Computed values

Q: What does RPBE//rev-vdW-DF2 give for the bond scission of adsorbed CF3C(O)O that gives CF3CO* and O* on iridium (100)?
A: The reaction barrier measured from the adsorbed reactant is 0.96 eV.

Q: What does r2SCAN ΔSCF give for a pair made of Hf-site Mg and Hf-site In (Mg_Hf–In_Hf) in monoclinic hafnium oxide (No. 14) (charge -1, atom: O with 1 O at 1.50 Å, 1 Mg at 2.06 Å and 1 Hf at 2.21 Å, 2.1 Å from the defect) (remark: such values missed their lab check)?
A: The oxygen 1s core-electron binding energy minus its value at the same site in the defect-free lattice is 1.93 eV, the O 1s binding energy minus its site-averaged value in the defect-free lattice is 1.69 eV, the initial-state term of ΔE_B(O 1s) (defective minus perfect crystal, same site) is 1.79 eV and the final-state term of the O 1s CLS (referenced to the equivalent site in the defect-free bulk) is 0.14 eV.

Task: estimate the r2SCAN+rVV10 result for the band of the Mo-F stretch of F bonded to Mo (mixed with the Al-F stretch of F bonded to Al and Mo; one mode per cell) at the reacting site after the step MoF6 → MoF5* + F* on bare Al(111) (1.1 nm² cell) (remark: the product may have lower forms).
Answer: average interatomic distance in the bonds that stretch 1.901 Å, interatomic force constant along the bond axis, from the Cartesian Hessian 22.4 eV/Å² and fraction of the band's vibrational character from the assigned motion 77 %

Q: What does RPBE on rescaled rev-vdW-DF2 geometries give for the atomic B adsorbate on the Ru(10-11) slab (1.5 B atoms per nm², energetically preferred site) (remark: the same calculation in rev-vdW-DF2 missed its lab check on pure metals)?
A: The ΔE_B = E(B*) + (3/2) E(H2, gas) − E(*) − E(BH3, gas) is -1.98 eV.

Q: What does DFT (r2SCAN) give for a Ga atom (neighbours O at 1.81, 1.86 and 1.86 Å; H at 1.69 Å; nearest metal Ga at 3.01 Å; 1.69 Å from the defect) at an O vacancy holding one H (charge +1; as H on metal; the missing O was bonded to 3 Ga; nearest metals Ga at 1.8 Å, Ga at 1.9 Å, Ga at 2.8 Å, Ga at 3.5 Å and Ga at 3.7 Å) in a-Ga-Zn-O (cation ratio Ga:Zn = 2:1) (remark: such values missed their lab check; a learned potential made the glass; includes a lasting rearrangement of the glass)?
A: The quadrupole interaction constant C_Q of the ⁷¹Ga nucleus is -13.3 MHz and the EFG asymmetry parameter η is 0.23.

Q: What does r2SCAN ΔSCF on r2SCAN+rVV10 geometries give for a surface Mo atom (bonded to H and 10 Mo; level with the adsorbate-free surface's top heavy atom) beside reacted W(NtBu)2(NMe2)2 (split into C10H24N3W (on Mo) and C2H6N (on Mo)) on uncovered (110) face of molybdenum (surface coverage 0.65 nm⁻²) (remark: its lab check passed, but had no case like this; other products may be lower)?
A: The BE(Mo 3d5/2) relative to the Fermi edge with single-line experimental calibration is 227.70 eV, the ΔBE(Mo 3d5/2) vs. the substrate peak is -0.20 eV, the Mo 3d5/2 CLS in the initial-state approximation, relative to the substrate peak is -0.06 eV and the final-state (screening) contribution to the Mo 3d5/2 binding energy shift from the substrate line is -0.14 eV.

Task: estimate the LAK on r2SCAN geometries result for an O atom (bonded to 3 In and 1 Zn at 2.01 to 2.26 Å) in amorphous In-Ga-Zn oxide (In:Ga:Zn = 3:2:1) (defect-free, quenched sample 6) (remark: such values missed their lab check; a learned potential made the glass).
Answer: NQCC C_Q for ¹⁷O 2.43 MHz

Q: What does hybrid DFT (HSE06) give for Si on C's site next to a vacancy of C in C (Fd-3m) (charge 0, spin 1, about D3d symmetry)?
A: The spin population summed over all C atoms is 1.97 electrons and the spin population summed over all Si atoms is 0.03 electrons.

Task: estimate the rev-vdW-DF2//r2SCAN+rVV10 result for the reaction Sb(CH3)3(g) → Sb(CH3)2* + CH3* (dissociative adsorption; Sb(CH3)2 goes to the As atom and CH3 to the In atom) at two bonded surface atoms (bare In and bare As) on clean InAs (110) (1.57 nm² slab cell) (remark: not checked against measurements).
Answer: adsorption energy before reaction (negative if bound) -0.83 eV and reaction energy relative to the separated reactants -0.86 eV

Q: What does DFT (r2SCAN) give for a-InGaZnO (In:Ga:Zn = 1:1:2) with one O atom replaced by F (site mean) (remark: a learned potential made the glass; not checked against measurements; a lower hop is often missed; one hop doesn't show how mobile it is; the sites that gave a value needn't be typical)?
A: The lowest F hopping barrier, q = +1 is 1.56 eV.

Task: estimate the DFT-PBEsol result for the band of the symmetric Ir-O stretch of O bonded to C and Ir (mixed with the C-C stretch of CH3 bonded to C; one mode per cell) at the reacting site after the step Si-H* + Ir(acac)3 → Si-Ir(acac)2* + Hacac on Si(100)-(2×1), with one H on each dimer atom (1.2 nm² cell) (remark: not checked against measurements; the product may have lower forms).
Answer: surface-normal component of the infrared intensity per cell 0.0 km/mol

Task: estimate the RPBE//r2SCAN+rVV10 result for the reaction ZrI3* + F* + SiI4(g) → ZrI4* + SiFI3(g) at the added Zr atom (originally bonded to 6 F) on β-ZrF4(100) with one added ZrF4 unit (1.54 nm² cell) (remark: not checked against measurements).
Answer: reaction energy of the ligand uptake step 0.19 eV

Q: What does HSE06 on r2SCAN geometries give for Zr_Mg-doped MgZnO2 (Pmc21) at 6.25% site fraction, 1.3×10²¹ Zr/cm³ (non-SOC calculation, ordered alloy host at its undoped r2SCAN lattice constants, periodic neutral impurity array) (remark: not checked against measurements)?
A: The E_F relative to the CB edge is 1.629 eV.

Q: What does RPBE//rev-vdW-DF2 give for the dissociation step *W(CH3)2(CH) → *W(CH3)(CH) + *CH3 on the (110) facet of W (remark: this method puts whole depositions too far uphill)?
A: The ΔE_rxn (species adsorbed separately) is -0.08 eV.

Q: What does r2SCAN-D4/SMD//B3LYP-D4 give for the aqueous cleavage of the Ti-O bond of Ti(OSiH3)2(OH)-OSiH3 (a cluster model of a silicate of Ti) by H3PO4 (3 further explicit waters, etchant at 1 mol/L, a path on which the metal first binds the new group) (remark: this method missed its lab check; rough, as its top isn't a saddle; the metal has fewer neighbors than in many solids, so may react far more easily than its film; the metal may hold too few waters; ωB97M-V's barriers on metals are below measured ones; forms with a further bridge, which can be much lower, were left out)?
A: The effective activation Gibbs energy at 25 °C (maximum rise above the lowest preceding minimum, reactants included) is 50.7 kJ/mol and the log₁₀(k_TST/s⁻¹) per bond (25 °C, [etchant] = 1 M) is 3.9.

Task: estimate the PBE0-D3(BJ)/SMD//B3LYP-D4 result for aqueous-phase In–O bond scission by HF + H3O⁺ in the In2O3 model cluster In(OH)2(H2O)-OIn(OH)2(H2O) (extra explicit H2O: 3, etchant: 1 mol/L, preassociated, pathway: metal binds incoming ligand first) (remark: this method missed its lab check; includes the metal's uptake of water; the metal may hold too few waters; forms with a further bridge, which can be much lower, were left out).
Answer: free energy of the second transition state (2 hydrogen transfers) with respect to the isolated reactants at 25 °C -89.7 kJ/mol, Gibbs energy of the 2nd intermediate with respect to the infinitely separated reactants at 25 °C (bond retained, new group other than water coordinated to the metal) -85.0 kJ/mol, ΔG(TS3, In–O cleavage) vs. separated reactants at 25 °C -82.7 kJ/mol and Gibbs free energy of the product complex relative to the separated reactants at 25 °C -98.8 kJ/mol

Q: What does LAK on r2SCAN geometries give for a Zn atom (bonded to 4 O; 3.88 Å from the defect) at interstitial H (charge -1; as H on metal; nearest metals In at 1.9 Å, In at 2.0 Å, In at 2.2 Å, In at 3.0 Å and Zn at 3.3 Å) in a-In-Zn-O (cation ratio In:Zn = 2:1) (remark: such values missed their lab check; a learned potential made the glass; usually not the lowest form at this charge; includes a lasting rearrangement of the glass)?
A: The nuclear quadrupole coupling constant C_Q of ⁶⁷Zn is 33.0 MHz.

Task: estimate the LAK on r2SCAN geometries result for a Ga atom (bonded to 4 O; to 5 O without the defect; 3.18 Å from the defect) at interstitial H (charge -1; as a hydroxyl; nearest metals Zn at 2.4 Å, Zn at 2.5 Å, In at 2.7 Å, In at 3.0 Å and Zn at 3.1 Å) in amorphous In-Ga-Zn oxide (In:Ga:Zn = 5:1:3) (remark: such values missed their lab check; a learned potential made the glass; it may ionize in a larger cell; metals trap two of the electrons, and in HSE06 such forms are almost never as stable as charge +1; the sign means little, as η is near 1).
Answer: quadrupole interaction constant C_Q of the ⁷¹Ga nucleus -11.7 MHz

Task: estimate the RPBE on rescaled r2SCAN geometries result for an unsupported (111) film with a thickness of 3.04 nm, made of zirconium nitride (No. 225) (conduction along [1-21] at 300 K, 23 layers of atoms, each face ending in zirconium) (remark: not checked against measurements; functionals differ widely on its moments; another spin state competes).
Answer: ballistic conductance per unit width 23.8 G₀/nm, area-specific ballistic conductance G_bal/A 0.602 ×10¹⁵ S/m², (G_bal/A)/(G_bal/A)_bulk 0.538, conductivity relative to bulk at the same constant relaxation time 0.327 and fraction of the ballistic conductance carried by the more conductive spin channel 50 %

Task: estimate the HSE06 on r2SCAN geometries result for a Ga atom (neighbours O at 1.85, 1.88 and 1.89 Å; H at 1.60 Å; nearest metal In at 3.04 Å; 1.6 Å from the defect) at an O vacancy holding one H (charge 0; as H on metal; the missing O was bonded to 2 Ga and 1 Zn; nearest metals Ga at 1.8 Å, Ga at 1.9 Å, Zn at 2.1 Å, Zn at 3.5 Å and In at 3.7 Å) in amorphous In-Ga-Zn oxide (In:Ga:Zn = 1:4:1) (remark: not checked against measurements; a learned potential made the glass; it may ionize in a larger cell; this method's Ga and In couplings were 30 to 70% too small in two measured radicals; the isotropic part lacks core polarization; this form is never the stable one in HSE06).
Answer: ⁶⁹Ga isotropic HFC constant 1256 MHz, ⁶⁹Ga principal hyperfine coupling (smallest in magnitude) 1226 MHz, principal ⁶⁹Ga HFCC (middle in magnitude) 1226 MHz and principal ⁶⁹Ga hyperfine coupling constant of largest magnitude 1317 MHz

Q: What does rev-vdW-DF2 give for solid Ti2(hmds)2(C3H9NSi)2(NMe2)2 (C3H9NSi has SMILES C[Si](C)(C)[N-2]) (C2/c phase, molecular solid, 2 formula units in each primitive cell)?
A: The mean Ti-N bond length is 1.937 Å, the mean Ti···Ti distance of bridged pairs is 2.824 Å, the minimum intermolecular H–H distance is 2.22 Å, the shortest non-bonded C...H distance between molecules is 2.90 Å and the minimum intermolecular C–C distance is 3.72 Å.

Task: estimate the r2SCAN+rVV10//rev-vdW-DF2 result for the reaction Al(CH3CH(CH2)CH3)2(acac)* → Al(CH3CH(CH2)CH3)2* + acac* on Al/Cu-terminated θ-CuAl2(101) (acac: acetylacetonate) (remark: this method puts whole depositions too far uphill).
Answer: ΔE_rxn (species adsorbed separately) 0.02 eV

Task: estimate the r2SCAN with half a core hole result for an O atom (neighbours Ga at 1.84 Å (which has 4 O), Ga at 1.95 Å (4 O), Ga at 2.09 Å (4 O); 1.99 Å from the defect) at an O vacancy (charge +2; the missing O was bonded to 3 Ga; nearest metals Ga at 1.7 Å, Ga at 2.4 Å, Ga at 2.7 Å, Ga at 2.9 Å and Ga at 3.2 Å) in a-Ga-Zn-O (cation ratio Ga:Zn = 5:1) (remark: such values missed their lab check; a learned potential made the glass).
Answer: O K-edge NEXAFS onset shift referenced to the same atom without the defect -0.24 eV and O K-edge XANES centroid shift (same atom, with defect minus without) -0.56 eV

Q: What does G0W0@ωB97X-D3(BJ)//ωB97X-D3(BJ) give for gaseous SiCl3(dmp) (name: trichloro(3-dimethylaminopropyl)silane)?
A: The electron binding energy of occupied level 13, numbered downward from the highest with degenerate levels taken together is 15.4 eV, the electron binding energy of occupied level 14, numbered downward from the highest with degenerate levels taken together is 15.8 eV, the electron binding energy of occupied level 15, numbered downward from the highest with degenerate levels taken together is 16.6 eV, the electron binding energy of occupied level 16, numbered downward from the highest with degenerate levels taken together is 16.6 eV, the electron binding energy of occupied level 17, numbered downward from the highest with degenerate levels taken together is 17.2 eV and the electron binding energy of occupied level 18, numbered downward from the highest with degenerate levels taken together is 19.3 eV.